DFT results

Compound	Symmetry	Functional	Result
SiSn	#225	PBEsol	longitudinal speed of sound in a polycrystal 4.355 km/s; transverse speed of sound in a polycrystal 2.058 km/s; elastic Debye temperature 247.1 K
Ge2Sc2S5	#164	LDA	volume 19.4 Å³/atom